Computed values

* SiO2(101) surface (α-cristobalite) bearing 4.9 OH/nm² as single silanols, reaction O-AlMeCl* + H2O + H2O → O-AlCl(OH)* + CH4 + H2O (co-reactant's ligand exchange; following O-H* + AlMe2Cl → O-AlMeCl* + CH4; the grafted Al is bonded to one O and one OH of the surface), surface supercell of 1.63 nm²: RPBE//r2SCAN+rVV10 (remark: r2SCAN+rVV10 missed its lab check on barriers) activation energy from the adsorbed state 1.11 eV, transition-state energy relative to the separated reactants 0.00 eV, reverse activation energy from the adsorbed products 1.84 eV, E_a,overall incl. desorption (largest energy increase from any state to a later one) 1.21 eV
* otherwise clean Si(001)-2×1 with in-plane strain ε∥ = −3.0%, reaction PH2* → PH* + H* (decomposition of an adsorbed fragment; the group's H moves to a surface Si atom that is two bonds from its site, and its P atom bonds to a surface Si atom that is two bonds from its site) at the two atoms of one dimer (Si-PH2 and Si-H), surface supercell of 2.22 nm²: HSE06-D3(BJ)//r2SCAN+rVV10 (remark: r2SCAN+rVV10 missed its lab check on barriers; a bare dimer is flat rather than buckled in some state) activation energy E_a 1.02 eV, reverse barrier 1.31 eV